Computed values

DFT-LDA predicts that the (0 0 1) facet of hafnium titanium oxide (Hf2TiO6) (space group No. 136) (4.7 Å thick film) has an electron affinity of 2.43 eV. sX-LDA gives the (100) surface of LaCN2F (space group Cmcm) (7.7 Å film) an electron affinity of 1.71 eV. r²SCAN+D3(BJ) predicts that a sheet of KPb2C2O6F (space group P63/mmc) (1 layer) has an electron affinity of 1.73 eV. DFT (PBEsol) gives a neutral V_O center (next to 3 Pt) in a sheet of tin platinum oxide (SnPt2O6) (supercell of 27 atoms) an electron affinity of 5.86 eV. DFT (PBEsol) predicts that the (10-10) facet of hexagonal lithium iodate (9.4 Å thick film) has an electron affinity of 2.66 eV. BEEF-vdW gives the (1 0 0) facet of BaSrCdPBi (space group No. 36) (6.9 Å thick film) an electron affinity of 3.54 eV. r2SCAN meta-GGA predicts that the (11-20) facet of PbRuTeO6 (space group No. 149) (7.9 Å thick film) has an electron affinity of 5.92 eV. r2SCAN meta-GGA predicts that the (0 0 1) facet of potassium gallium hydride (KGaH2) (space group No. 63) (9.0 Å thick film) has an electron affinity of 2.28 eV. HSE06 hybrid DFT predicts that the (010) surface of Pb2SnS3 (space group Imm2) (8.8 Å film) has an electron affinity of 3.13 eV. DFT (PBEsol) gives the (1 0 0) facet of In5GaAs2Sb4 (space group No. 5) (6.7 Å thick film) an electron affinity of 4.51 eV. HISS gives the (1 1 0) facet of Rb-Na-Bi compound RbNa2Bi (space group No. 225) (8.5 Å thick film) an electron affinity of 3.01 eV. HSE06 hybrid DFT predicts that the (0 1 0) facet of cadmium mercury zinc telluride (CdHgZn3Te5) (space group No. 8) (8.8 Å thick film) has an electron affinity of 3.48 eV. HSE03 gives the (1 0 0) facet of Cd5SeTe4 (space group No. 119) (9.1 Å thick film) an electron affinity of 3.82 eV. DFT (PBEsol) gives a thin (11-20)-oriented layer of Rb3HCl2 (t_film ≈ 9 Å, surface ∥ parent {110}_cubic, outermost Rb → K) an electron affinity of 1.07 eV. HISS+SOC predicts that the (0 0 1) facet of tungsten titanium oxide (WTiO4) (space group No. 4) (10.1 Å thick film) has an electron affinity of 5.51 eV. r2SCAN meta-GGA gives the (1 0 0) facet of sodium platinum telluride (Na2PtTe2) (space group No. 36) (7.8 Å thick film) an electron affinity of 3.35 eV. HSE06 hybrid DFT gives the (11-20) facet of cesium chromium selenide (CsCrSe2) (space group No. 166) (7.7 Å thick film) an electron affinity of 2.67 eV. r²SCAN+D3(BJ) predicts that the (0 1 0) facet of barium zincate (BaZnO2) (space group No. 33) (3.7 Å thick film) has an electron affinity of 1.11 eV. HSE06 hybrid DFT predicts that the (0 0 1) facet of aluminium niobate (AlNbO4) (space group No. 13) (12.2 Å thick film) has an electron affinity of 3.37 eV. DFT (PBEsol) gives the (1 1 0) facet of Bi2SeO6 (space group No. 68) (8.0 Å thick film) an electron affinity of 4.00 eV. SG4 predicts that a nanosheet of W2MoS4Te2 (space group No. 8) (thickness of 2 layers) (remark: doubtful) has an electron affinity of 3.14 eV. HSE06 hybrid DFT predicts that S substituting for Se (site 2 of 5) in a sheet of W2Mo3Se10 (1 in 20) (remark: doubtful) has an electron affinity of 3.69 eV. HSE06 hybrid DFT gives the (010) surface of Ba2CaWO6 (space group C2/m) (11.8 Å film) an electron affinity of 2.08 eV. DFT-LDA gives the (11-20) facet of InAl3As2Sb2 (space group No. 160) (10.6 Å thick film) an electron affinity of 4.39 eV. r²SCAN+D4+SOC gives a sheet of CuC3NH4I (space group P-1) (1 layer) an electron affinity of 3.42 eV. SG4 predicts that the (11-20) surface of LaPdP (space group P63/mmc) (4.2 Å film) has an electron affinity of 3.01 eV. mTASK predicts that the (0 1 0) facet of BaAg2GeS4 (space group No. 23) (10.3 Å thick film) has an electron affinity of 2.70 eV. r²SCAN+D3(BJ)-ATM gives a sheet of YPSe4 (space group P-1) (2 layers) an electron affinity of 4.52 eV. r2SCAN meta-GGA predicts that the (0 1 0) facet of InSb2Se (space group No. 2) (20.9 Å thick film) has an electron affinity of 3.97 eV. HSE06 hybrid DFT predicts that a sheet of Mo2Te2SeS (remark: doubtful) has an electron affinity of 3.72 eV. r2SCAN meta-GGA gives the (11-20) surface of BiInO3 (space group R3c) (8.8 Å film) an electron affinity of 3.53 eV. r2SCAN meta-GGA predicts that the (010) surface of Ca2ScSbO6 (space group P21/c) (5.6 Å film) has an electron affinity of 2.69 eV.